DFT results

| formula | case | method | remark | U_eff (q = -1) [eV] |
|---|---|---|---|---|
| interstitial O near the interface of SiO₂ with the ±c faces of 4H-SiC | 0.3 Å inside 4H-SiC at interface 1 with SiO₂ (Si face, (0001)), bonds to 1 C plus 1 Si in the 0 charge state and to 4 Si in the -2 charge state | HISS | one site in one model; its depth differs with its charge; the same calculation in HSE06 missed its lab check | -5.51 |